| formula | symmetry | system | theory | remark | surface energy [J/m2] |
|---|---|---|---|---|---|
| iron bismuth fluoride FeBi2F8 | C2/m, monoclinic | (100) facet, 9.3 Å film | CHGNet 0.3.0 (machine-learned potential) | - | 0.60 |
| Pd-Ni-Cu compound PdNiCu2 | R-3m, rhombohedral | (11-20) facet, 7.8 Å film | DFT (r2SCAN) | doubtful: it includes the strain energy of another functional's geometry | 1.79 |
| Ti-Ni-Cu-Al compound TiNi2CuAl2 | Amm2, orthorhombic | (010) facet, 8.5 Å film | MACE-MPA-0 (machine-learned potential) | - | 1.51 |
| Ba-Ca-Pt compound BaCaPt | P4/nmm, tetragonal | (100) facet, 11.8 Å film | HSE03 | doubtful: it includes the strain energy of another functional's geometry | 0.40 |
| NiB4 | R-3m | (11-20) surface, 5.8 Å film | PET-OMat-S (machine-learned potential) | - | 2.00 |
| Pd3Ag | Pm-3m | (111) surface, 6.8 Å film | hybrid DFT (HSE06) | doubtful: it includes the strain energy of another functional's geometry | 1.17 |
| Mn-Ni-Al compound MnNi2Al3 | P4/mmm, tetragonal | (110) facet, 5.9 Å film | HSE12 | doubtful: it includes the strain energy of another functional's geometry | 1.54 |
| lead tin sulfide PbSnS2 | Pmmn, orthorhombic | (100) facet, 8.2 Å film | DFT (r2SCAN) | doubtful: it includes the strain energy of another functional's geometry | 0.12 |
| rubidium potassium silver telluride RbKAg2Te2 | P-3m1, trigonal | (11-20) facet, 7.1 Å film | WC | doubtful: it includes the strain energy of another functional's geometry | 0.40 |
| La3SSb2 | P-3m1, trigonal | (10-10) facet, 15.3 Å film | BEEF-vdW | doubtful: it includes the strain energy of another functional's geometry | 1.20 |
| La-Ir-Au compound La3IrAu | Cmcm, orthorhombic | (110) facet, 11.9 Å film | DFT (r2SCAN) | - | 0.93 |
| Ag-Cu compound Ag7Cu3 | P4/mmm, tetragonal | (110) facet, 8.1 Å film | hybrid DFT (HSE06) | doubtful: it includes the strain energy of another functional's geometry | 0.93 |
| V5Ru2Fe | I4/mmm | (100) surface, 4.1 Å film | DFT (r2SCAN) | - | 2.84 |
| Cr4GeC2As | P-6m2 | (11-20) surface, 5.9 Å film | hybrid DFT (HSE06) | doubtful: it includes the strain energy of another functional's geometry | 1.65 |
| RuIrCuAl | P4mm | (110) surface, 4.0 Å film | DFT (LDA) | doubtful: it includes the strain energy of another functional's geometry | 2.69 |
| Fe3Co2Ni | P3m1 | (11-20) surface, 4.9 Å film | hybrid DFT (HSE06) | not the ground state; doubtful: it includes the strain energy of another functional's geometry | 1.64 |
| Cl2CoS2 | C2/m, monoclinic | (001) facet, 20.9 Å film | r2SCAN+rVV10 | doubtful: a missing or small moment may come from starting with too little spin, or none | 0.56 |
| AcHO | F-43m, cubic | (110) facet, 4.1 Å film | DFT (r2SCAN) | - | 0.70 |
| TiNbMo4Ru2 | R-3m | (11-20) surface, 11.0 Å film | PET-MAD-S 1.6 (machine-learned potential) | - | 2.56 |
| V-Pd-Zn compound VPd2Zn | P4/mmm, tetragonal | (110) facet, 7.7 Å film | r2SCAN+D3(BJ) | - | 2.27 |
| Ni5Ga6 | Immm | (001) surface, 17.8 Å film | vdW-DF-C09 | doubtful: it includes the strain energy of another functional's geometry | 1.58 |
| calcium platinum aluminum germanide CaPt2AlGe | P4/nmm, tetragonal | (100) facet, 8.2 Å film | DFT (r2SCAN) | - | 1.11 |
| Ca-Mg-Ag compound Ca2MgAg3 | P-3m1, trigonal | (10-10) facet, 4.3 Å film | DFT-PBEsol | - | 0.81 |
| Pt-Ag-Cu compound PtAg2Cu3 | R3m, rhombohedral | (11-20) facet, 6.8 Å film | DFT-PBEsol | - | 1.57 |
| β-PbO2 | P42/mnm | (110) surface, 14.1 Å film | SevenNet-l3i5 (machine-learned potential) | - | 0.68 |
| Ru-Rh-Ni-Al compound RuRh2NiAl4 | P4mm, tetragonal | (110) facet, 4.2 Å film | SevenNet-0 (machine-learned potential) | - | 1.80 |
| lanthanum indium telluride La4InTe3 | I4/mmm, tetragonal | (100) facet, 6.4 Å film | hybrid DFT (HSE06) | doubtful: it includes the strain energy of another functional's geometry | 0.50 |
| cesium mercury bromide Cs2HgBr | Cmcm, orthorhombic | (001) facet, 10.3 Å film | r2SCAN+SOC | doubtful: it includes the strain energy of another functional's geometry | 0.18 |
| Nb-Rh-Ni compound NbRhNi2 | Pmmn, orthorhombic | (100) facet, 8.5 Å film | SOGGA | doubtful: it includes the strain energy of another functional's geometry | 2.66 |
| thallium zinc fluoride Tl2ZnF4 | I4/mmm, tetragonal | (001) facet, 20.7 Å film | DFT (r2SCAN) | - | 0.11 |
| Cs-Mg-Bi compound CsMgBi | P4/nmm, tetragonal | (100) facet, 5.0 Å film | TM | doubtful: it includes the strain energy of another functional's geometry | 0.38 |
| Cd3Se2Te | Imm2 | (010) surface, 13.2 Å film | DFT (LDA) | doubtful: it includes the strain energy of another functional's geometry | 0.41 |